First-principles data

According to r2SCAN+U and HSE06, Mn(NO3)2 in Pa-3, no. 205 has an ε_∞ of 2.53, a vibrational part of the static dielectric constant of 3.97, a refraction index of 1.59, a refractive index anisotropy (Δn) of 0.000, a sub-gap reflectivity R of 0.052 and an α_e of 9.08 Å³ per formula unit. According to r2SCAN+U and HSE06, Co(VO)2(PO4)2 in P21/c, no. 14 has an ε_∞ of 3.68, a vibrational part of the static dielectric constant of 5.39, a refraction index of 1.92, a refractive index anisotropy (Δn) of 0.162, a sub-gap reflectivity R of 0.099 and an α_e of 19.1 Å³ per formula unit. According to HSE, MnSbS2Br in C2/m, no. 12 has an ε_∞ of 7.47, a refraction index of 2.73, a refractive index anisotropy (Δn) of 0.484, a sub-gap reflectivity R of 0.215 and an α_e of 18.6 Å³ per formula unit. According to HSE, LiCeO2 in P21/c, no. 14 has an ε_∞ of 4.08, a refraction index of 2.02, a refractive index anisotropy (Δn) of 0.015, a sub-gap reflectivity R of 0.114 and an α_e of 6.14 Å³ per formula unit. According to r2SCAN+U+rVV10 and HSE06, CoBr2 in P-3m1 has an ε_∞ of 4.05, a vibrational part of the static dielectric constant of 2.17, a refraction index of 2.01, a refractive index anisotropy (Δn) of 0.208, a sub-gap reflectivity R of 0.113 and an α_e of 8.91 Å³ per formula unit. At the r2SCAN+U and HSE06 level, V5W3O20 in P1, no. 1 shows an ε_∞ of 4.59, a vibrational part of the static dielectric constant of 10.5, a refraction index of 2.14, a refractive index anisotropy (Δn) of 0.151, a sub-gap reflectivity R of 0.132 and an α_e of 46.2 Å³ per formula unit. At the HSE level, BaAg2IrF8 in P2/m shows an ε_∞ of 2.69, a refraction index of 1.64, a refractive index anisotropy (Δn) of 0.067, a sub-gap reflectivity R of 0.059 and an α_e of 16.2 Å³ per formula unit. According to HSE, Sc6ReO12 in R-3, no. 148 has an ε_∞ of 4.63, a refraction index of 2.15, a refractive index anisotropy (Δn) of 0.051, a sub-gap reflectivity R of 0.133 and an α_e of 28.1 Å³ per formula unit.